An O atom (bonded to 2 In and 1 Ga; 3.14 Å from the defect) at an O vacancy holding one H (charge +1; as H on metal; the missing O was bonded to 1 In, 1 Ga and 1 Zn; nearest metals Zn at 1.8 Å, Ga at 2.2 Å, In at 2.2 Å, Ga at 3.2 Å and Zn at 3.7 Å) in low-density amorphous InGaZnO4 (4.75 g/cm³) was studied in HSE06 on r²SCAN geometries (remark: such values missed their lab check; a learned potential made the glass; the sign means little, as η is near 1), where its ¹⁷O C_Q equals -5.17 MHz.